Simulation summary

1. t-HfO2(100), 10.7 Å slab: PBEsol surface energy 1.23 J/m2
2. BaSi in Cmcm, (100) surface, 9.9 Å film: PET-OMat-S (machine-learned potential) surface energy 0.58 J/m2
3. Sb4S3Te3 in C2/m, (010) surface, 4.1 Å film: PET-OMAD-S (machine-learned potential) surface energy 0.18 J/m2
4. B2 ScRu in Pm-3m, (110) surface, 9.0 Å film: PBE (remark: doubtful: it includes the strain energy of another functional's geometry) surface energy 1.82 J/m2
5. AlAs(110), 10.1 Å slab: PBEsol+D3 surface energy 1.01 J/m2
6. MnFe(110) in P4/mmm, No. 123, 8.6 Å slab: PBE (remark: doubtful: it includes the strain energy of another functional's geometry) surface energy 3.37 J/m2
7. Mo6C5 in C2/m, (110) surface, 8.8 Å film: r2SCAN+SOC (remark: doubtful: it includes the strain energy of another functional's geometry) surface energy 1.79 J/m2
8. ordered Ga0.6Al0.4Sb(11-20) in R3m, No. 160, 6.6 Å slab: r2SCAN (remark: doubtful: it includes the strain energy of another functional's geometry) surface energy 0.62 J/m2
9. MoNi4(110) in I4/m, No. 87, 8.1 Å slab: LDA surface energy 3.38 J/m2
10. Ga3AsSb2(11-20) in P3m1, No. 156, 6.3 Å slab: PET-MAD-S 1.6 (machine-learned potential) surface energy 0.59 J/m2
11. IrPtSi2(010) in P21/m, No. 11, 7.2 Å slab: LDA (VWN) (remark: doubtful: it includes the strain energy of another functional's geometry) surface energy 2.17 J/m2
12. CuAl7 in Cmmm, (010) surface, 17.3 Å film: MACE-MPA-0 (machine-learned potential) surface energy 0.83 J/m2
13. β-GaN(110), 8.0 Å slab: LDA (remark: doubtful: it includes the strain energy of another functional's geometry) surface energy 2.20 J/m2
14. Fe3PtNi2(100) in Cmmm, No. 65, 5.5 Å slab: PBE surface energy 2.23 J/m2
15. Cu in Fm-3m, (111) surface, 8.4 Å film: PBE+D3 surface energy 2.20 J/m2; vs measured: Cu (Fm-3m): mean surface energy 1.725 J/m² (crystal-vapour)
16. Cs(110) in Fm-3m, No. 225, 16.1 Å slab: PBEsol surface energy 0.08 J/m2
17. Cs2SeBr6(111) in Fm-3m, No. 225, 18.5 Å slab: SCAN (remark: doubtful: it includes the strain energy of another functional's geometry) surface energy 0.10 J/m2
18. ordered PdGe0.5Si0.5(100) in Pmn21, No. 31, 5.2 Å slab: PBE surface energy 1.10 J/m2
19. Mg2SSe in P4/mmm, (110) surface, 5.3 Å film: r2SCAN+rVV10 (remark: doubtful: it includes the strain energy of another functional's geometry) surface energy 0.49 J/m2
20. KSn2AsBr2(11-20) in P-6m2, No. 187, 8.3 Å slab: BLYP (remark: doubtful: it includes the strain energy of another functional's geometry) surface energy 0.07 J/m2
21. BaSrO2 in R-3m, (11-20) surface, 7.6 Å film: rigid-ion Morse (force field) surface energy 1.01 J/m2
22. orthorhombic CrVO4 in Cmcm, (110) surface, 13.9 Å film: PBE surface energy 1.32 J/m2
23. ordered In0.5Al0.5Sb(11-20) in R3m, No. 160, 4.5 Å slab: PBEsol (remark: doubtful: it includes the strain energy of another functional's geometry) surface energy 0.43 J/m2
24. MgPbSSe in R3m, (11-20) surface, 8.1 Å film: PBE surface energy 0.30 J/m2
25. fluorite-type PtIn2(111), 11.0 Å slab: PET-OMAD-S (machine-learned potential) surface energy 0.83 J/m2
26. hcp Pd(0001) in P63/mmc, No. 194, 11.4 Å slab: PBEsol surface energy 1.60 J/m2; vs measured: Pd (fcc, Fm-3m): mean surface energy 2.1 J/m²
27. TaGe2(001) in Fddd, No. 70, 4.4 Å slab: PET-MAD-S 1.6 (machine-learned potential) surface energy 1.64 J/m2
28. ordered Mg0.5Zn0.5O(100) in Cmmm, No. 65, 3.9 Å slab: SevenNet-l3i5 (machine-learned potential) surface energy 2.57 J/m2
29. MoIrCuAl6(100) in I4mm, No. 107, 6.0 Å slab: PET-MAD-S 1.6 (machine-learned potential) surface energy 1.23 J/m2
30. pyrite-type PdSe2(001), 12.4 Å slab: SevenNet-l3i5 (machine-learned potential) surface energy 0.05 J/m2
31. SnGeO4 in Cmmm, (010) surface, 6.6 Å film: PBEsol surface energy 0.97 J/m2
32. epsilon-Au3In(100), 9.4 Å slab: PBEsol surface energy 0.85 J/m2